First-principles data

formula; space group; theory; result
monoclinic C8H8Cl2CoN4S2; No. 15; r²SCAN+rVV10; "electrons per atom (filled shells, H 1s) 0.6; band centre from the valence band top (filled shells, H 1s) -7.12 eV; electrons per atom (filled shells, S 3p) 4.3; band centre from the valence band top (filled shells, S 3p) -1.76 eV; electrons per atom (filled shells, Cl 3p) 5.6; band centre from the valence band top (filled shells, Cl 3p) -2.36 eV"
orthorhombic C6H8CdN10O2; No. 43; r²SCAN+rVV10; "electrons per atom (filled shells, Cd 4d) 10; band centre from the valence band top (filled shells, Cd 4d) -6.16 eV; electrons per atom (filled shells, C 2p) 2.4; band centre from the valence band top (filled shells, C 2p) -4.87 eV; electrons per atom (filled shells, O 2p) 4.7; band centre from the valence band top (filled shells, O 2p) -2.93 eV"